Calculated properties

MgZnSe2 (P-4m2), N_Se, ordered alloy / DD-RSH-CAM / shortest N–Se separation, defect charge +3: 1.84 Å / displacement of N from the lattice site in charge state +3: 1.09 Å / shortest N–Se separation, defect charge +1: 1.96 Å / displacement of N from the lattice site in charge state +1: 1.25 Å / shortest N–Zn separation, defect charge 0: 1.95 Å / displacement of N from the lattice site in charge state 0: 0.60 Å